The reaction [CHO2]* + Ru(tmm)(CO)3 → [CHO2]Ru(tmm)(CO)2* + CO (Ru(tmm)(CO)3 = tricarbonyl(trimethylenemethane)ruthenium) at a full inhibitor layer of HCOOH (bound by HCOOH + OH* → CHO2* + H2O; 1.4 per nm²), less one molecule per cell, on methylated amorphous SiO2 (a model of SiOCH), with 2.8 Si-CH3 and 1.4 OH per nm² (1.45 nm² cell) was studied in rev-vdW-DF2//r2SCAN+rVV10 (remark: not checked against measurements; one patch of a glass that a learned potential made; the slab may have a lower form), where its reaction energy (from the separated reactants to the adsorbed products) equals 0.99 eV and its reaction energy (from the separated reactants to the separated products) equals 1.13 eV.
Within B2GP-PLYP-D3(BJ)//ωB97X-D3(BJ), the gas-phase dissociative ionization e⁻ + SbH2(OiPr) → SbH(OiPr) + H⁺ + 2 e⁻ (remark: not checked against measurements) is found to have a thermochemical threshold energy at 0 K of 16.20 eV.
the aqueous cleavage of the Si-O bond of Si(CH=CH2)(OH)2-OSiH3 (a cluster model of a low-k film or a silane's monolayer) by HF with H3O⁺ (1 M pre-complexed etchant, +3 explicit H2O, associative route) was studied in ωB97M-V/SMD//B3LYP-D4 (remark: this method missed its lab check; in ωB97M-V/SMD it lies below a neighboring minimum, so is no barrier from that side), where its Gibbs energy of the third transition state relative to the separated reactants (Si-O breaks, 25 °C) equals 36.9 kJ/mol.
gaseous ZrH3(SH) (name: trihydrido(sulfanyl)zirconium) was studied in B2GP-PLYP-D3(BJ)//ωB97X-D3(BJ) (remark: not checked against measurements), where its vertical ionization energy equals 10.39 eV, its adiabatic ionization energy (the cation is rearranged) equals 8.05 eV, its vertical electron affinity equals 0.66 eV, its adiabatic electron affinity equals 1.10 eV and its anion vertical detachment energy equals 1.29 eV.